Calculations on a 6-layer stack of BN in Ab Bc Ca Ab Ca Ab stacking (stacking listed bottom to top, anions in uppercase) with rev-vdW-DF2 with spin-orbit coupling (remark: not checked against measurements) yield a VB edge position at K relative to E_vac on the upper side of -5.622 eV, a layer 1 contribution to the VBM (layers counted from the bottom) of 100 %, a layer 2 contribution to the VBM (layers counted from the bottom) of 0.00 %, a layer 3 contribution to the VBM (layers counted from the bottom) of 0.00 %, a layer 4 contribution to the VBM (layers counted from the bottom) of 0.00 % and a layer 5 contribution to the VBM (layers counted from the bottom) of 0.00 %. Calculations on interstitial Mo in 4H-SiC in P63mc (4H polytype, charge +1, spin 1/2, about C3v symmetry, nucleus: C with 4 Si at 1.83 to 2.06 Å and 1 Mo at 2.19 Å, 2.19 Å from the atom with the most spin, mean of 3 alike) with r²SCAN on HSE06 geometries (remark: in a test radical the isotropic part was over 25% off the all-electron value) yield an isotropic ¹³C hyperfine coupling constant of 5.42 MHz and a dipolar ¹³C hyperfine coupling constant T (A∥ = a_iso + 2T) of 5.63 MHz. Calculations on one Kr atom in a-Ga2O3 (at one cell's bottleneck, in a ring of 5 Ga and 5 O atoms, centred 1.58 Å from the nearest atom of the undisturbed glass, closest contact Kr to Ga 2.58 Å) with transition-state theory on r²SCAN+rVV10 (remark: not checked against measurements; a learned potential made the glass; bonds of the glass change; a lower path may be missing; uncertain by an order of magnitude or more; a real film may be far more permeable) yield a decadic logarithm of the gas permeability coefficient in mol·m⁻¹·s⁻¹·Pa⁻¹ for that cell at infinite dilution and 25 °C of -90.9, a decadic logarithm of the gas permeability coefficient in mol·m⁻¹·s⁻¹·Pa⁻¹ for that cell at infinite dilution and 200 °C of -62.7 and a decadic logarithm of the gas permeability coefficient in mol·m⁻¹·s⁻¹·Pa⁻¹ for that cell at infinite dilution and 400 °C of -48.4. Calculations on GaAs (F-43m) with Sn on 6.25% of the As sites (1.4×10²¹ cm⁻³) (periodic array of neutral dopants, at the undoped r2SCAN lattice, no spin-orbit coupling) with DFT (r2SCAN) (remark: not checked against measurements) yield an rms hole–defect scattering matrix element of the dopant multiplied by supercell volume Ω, for q = 0.78 Å⁻¹ at 0.29 eV from the valence band maximum of 170 eV Å³.